Computed values

* Hf2Ag3In2 [No. 12]: DFT-r2SCAN volume-normalised absorption cross-section of a small spherical particle in water over 400–700 nm 14 μm²/μm³, volume-normalised absorption cross-section of a small spherical particle in water over 700–1350 nm 4.9 μm²/μm³
* ordered Hf0.75Ti0.25Rh [No. 123]: DFT-r2SCAN volume-normalised absorption cross-section of a small spherical particle in water over 400–700 nm 16 μm²/μm³, volume-normalised absorption cross-section of a small spherical particle in water over 700–1350 nm 7.2 μm²/μm³